Computed values

Calculations on the Sr-Pd-In-Bi compound Sr2Pd4In3Bi (P-4m2, No. 115) with r²SCAN yield an imaginary dielectric function ε_2 (interband only) at 3 eV of 5.4 and an imaginary dielectric function ε_2 (interband only) at 5 eV of 5.5.
With r²SCAN, we obtain for the W-Mo compound WMo5 (Cmmm, No. 65) an imaginary dielectric function ε_2 (interband only) at 3 eV of 24 and an imaginary dielectric function ε_2 (interband only) at 5 eV of 24.
Calculations on the Y-Mg-Rh-Au compound YMgRhAu (F-43m, No. 216) with r²SCAN yield an imaginary dielectric function ε_2 (interband only) at 3 eV of 7.2 and an imaginary dielectric function ε_2 (interband only) at 5 eV of 6.7.
With r²SCAN, we obtain for Sn2GeAsP2 (Fmm2, No. 42) an imaginary dielectric function ε_2 (interband only) at 0.5 eV of 37, an imaginary dielectric function ε_2 (interband only) at 0.75 eV of 18, an imaginary dielectric function ε_2 (interband only) at 1 eV of 7.0, an imaginary dielectric function ε_2 (interband only) at 1.25 eV of 4.1, an imaginary dielectric function ε_2 (interband only) at 1.5 eV of 6.0 and an imaginary dielectric function ε_2 (interband only) at 2 eV of 18.
With r²SCAN, we obtain for the Rh-Al compound Rh5Al6 (Immm, No. 71) an imaginary dielectric function ε_2 (interband only) at 0.5 eV of 69, an imaginary dielectric function ε_2 (interband only) at 0.75 eV of 29, an imaginary dielectric function ε_2 (interband only) at 1 eV of 18, an imaginary dielectric function ε_2 (interband only) at 1.25 eV of 19, an imaginary dielectric function ε_2 (interband only) at 1.5 eV of 21 and an imaginary dielectric function ε_2 (interband only) at 2 eV of 20.
Calculations on YRh4Sn (F-43m) with r²SCAN yield an imaginary dielectric function ε_2 (interband only) at 0.5 eV of 118, an imaginary dielectric function ε_2 (interband only) at 0.75 eV of 73, an imaginary dielectric function ε_2 (interband only) at 1 eV of 56, an imaginary dielectric function ε_2 (interband only) at 1.25 eV of 38, an imaginary dielectric function ε_2 (interband only) at 1.5 eV of 49 and an imaginary dielectric function ε_2 (interband only) at 2 eV of 28.
With r²SCAN, we obtain for Hf4SnC2P (P-6m2, No. 187) an imaginary dielectric function ε_2 (interband only) at 3 eV of 11 and an imaginary dielectric function ε_2 (interband only) at 5 eV of 11.
Calculations on TaO2 (tantalum dioxide) (Pbca, No. 61) with r²SCAN yield an imaginary dielectric function ε_2 (interband only) at 3 eV of 5.6 and an imaginary dielectric function ε_2 (interband only) at 5 eV of 2.5.
Calculations on the scandium tin bismuth telluride Sc6SnBi2Te3 (C2/m, No. 12) with r2SCAN+rVV10 yield an imaginary dielectric function ε_2 (interband only) at 0.5 eV of 4.5, an imaginary dielectric function ε_2 (interband only) at 0.75 eV of 7.4, an imaginary dielectric function ε_2 (interband only) at 1 eV of 8.9, an imaginary dielectric function ε_2 (interband only) at 1.25 eV of 10, an imaginary dielectric function ε_2 (interband only) at 1.5 eV of 12 and an imaginary dielectric function ε_2 (interband only) at 2 eV of 12.
With r²SCAN, we obtain for the Ac-Ni-Zn compound AcNiZn (P-6m2, No. 187) an imaginary dielectric function ε_2 (interband only) at 3 eV of 8.0 and an imaginary dielectric function ε_2 (interband only) at 5 eV of 3.5.
With r²SCAN, we obtain for V2Rh3Ir3 (Amm2) an imaginary dielectric function ε_2 (interband only) at 3 eV of 32 and an imaginary dielectric function ε_2 (interband only) at 5 eV of 8.9.
With r²SCAN, we obtain for the scandium ruthenium rhodium germanide ScRuRhGe (F-43m, No. 216) an imaginary dielectric function ε_2 (interband only) at 0.5 eV of 27, an imaginary dielectric function ε_2 (interband only) at 0.75 eV of 20, an imaginary dielectric function ε_2 (interband only) at 1 eV of 23, an imaginary dielectric function ε_2 (interband only) at 1.25 eV of 25, an imaginary dielectric function ε_2 (interband only) at 1.5 eV of 24 and an imaginary dielectric function ε_2 (interband only) at 2 eV of 24.
With r²SCAN, we obtain for CaSc3Ag4 (P4/mmm) an imaginary dielectric function ε_2 (interband only) at 0.5 eV of 60, an imaginary dielectric function ε_2 (interband only) at 0.75 eV of 18, an imaginary dielectric function ε_2 (interband only) at 1 eV of 10, an imaginary dielectric function ε_2 (interband only) at 1.25 eV of 6.2, an imaginary dielectric function ε_2 (interband only) at 1.5 eV of 6.4 and an imaginary dielectric function ε_2 (interband only) at 2 eV of 8.0.
With r²SCAN, we obtain for Sc2PtS (Cmcm) an imaginary dielectric function ε_2 (interband only) at 0.5 eV of 52, an imaginary dielectric function ε_2 (interband only) at 0.75 eV of 30, an imaginary dielectric function ε_2 (interband only) at 1 eV of 11, an imaginary dielectric function ε_2 (interband only) at 1.25 eV of 9.2, an imaginary dielectric function ε_2 (interband only) at 1.5 eV of 8.5 and an imaginary dielectric function ε_2 (interband only) at 2 eV of 8.6.
Calculations on YPd3Ga2 (P63/mmc) with r²SCAN yield an imaginary dielectric function ε_2 (interband only) at 3 eV of 7.5 and an imaginary dielectric function ε_2 (interband only) at 5 eV of 6.5.
Calculations on the rhodium zinc indium boride Rh5Zn2InB2 (P4/mbm, No. 127) with r²SCAN yield an imaginary dielectric function ε_2 (interband only) at 0.5 eV of 53, an imaginary dielectric function ε_2 (interband only) at 0.75 eV of 41, an imaginary dielectric function ε_2 (interband only) at 1 eV of 29, an imaginary dielectric function ε_2 (interband only) at 1.25 eV of 20, an imaginary dielectric function ε_2 (interband only) at 1.5 eV of 17 and an imaginary dielectric function ε_2 (interband only) at 2 eV of 17.